C$_{13}$H$_{18}$O$_{2}$ (No. 2) / r2SCAN+rVV10 / elastic constant (C45) -0.5 GPa / elastic constant (C46) 2.4 GPa / elastic constant (C56) 1.6 GPa
RbH$_{3}$P$_{2}$O$_{6}$ (No. 2) / DFT (r2SCAN) / elastic constant (C45) 0.8 GPa / elastic constant (C46) -0.8 GPa / elastic constant (C56) 4.2 GPa
Sr$_{4}$Ge$_{5}$Si$_{2}$ (No. 10) / DFT (r2SCAN) / elastic constant (C11) 86.8 GPa / elastic constant (C12) 24.7 GPa / elastic constant (C13) 30.5 GPa / elastic constant (C22) 99.7 GPa / elastic constant (C23) 24.6 GPa / elastic constant (C33) 92.4 GPa
Mg4PtSn (C2/c) / DFT (r2SCAN) / elastic constant (C11) 86.0 GPa / elastic constant (C12) 18.5 GPa / elastic constant (C13) 39.6 GPa / elastic constant (C22) 50.3 GPa / elastic constant (C23) 27.7 GPa / elastic constant (C33) 95.7 GPa